crystal & space group & case & functional & remark & result \\
\hline
Al$_{2}$SbAs & No. 115 & Ge dopant on an As site (GeAs), ordered alloy & DD-RSH-CAM & this method missed its lab check & most positive stable charge state 0.00 e; lowest value of q among the stable charge states -1 e \\
zircon (ZrSiO$_{4}$) & - & N dopant on an O site complexed with a N dopant on an O site (NO–NO), global-minimum configuration found for each charge state & r²SCAN & not checked against measurements & relaxation volume ΔV$_{rel}$ of the 0 charge state 1.7 Å^3; dE_f/dε for biaxial strain in the (001) plane, tension positive, q = 0 31 meV/%; lowest slope of formation energy vs. tensile strain among defect orientations, uniaxial stress along [100], charge 0 -13 meV/%; highest slope of formation energy vs. tensile strain among defect orientations, uniaxial stress along [100], charge 0 42 meV/% \\